DFT results

We ran r2SCAN+rVV10 on Er at the B position in h-boron nitride (P63/mmc) and found that its unpaired electrons outside 4f shells (charge +1) is 1, its unpaired electrons outside 4f shells (charge 0) is 0.0 and its unpaired electrons outside 4f shells (charge -1) is 1.